crystal & symmetry & theory & net moment [μB per atom] \\
\hline
MnCO3 (manganese(II) carbonate) & #62 & r2SCAN+U & 0.00 \\